Calculated properties

## lanthanum copper aluminum oxide La₄CuAlO₈ (space group C2/m), (010) in-plane biaxial strain of -1.2%
PBE+U results
remark: doubtful
directional harmonic mean hole mass ⟨1/mh*⟩⁻¹: 1.998 mₑ

## indium gallium aluminum phosphide In₂GaAl₂P₅ (space group Cm), (100) in-plane biaxial strain of +2.25%
optB88-vdW results
directional harmonic mean hole mass ⟨1/mh*⟩⁻¹: 0.263 mₑ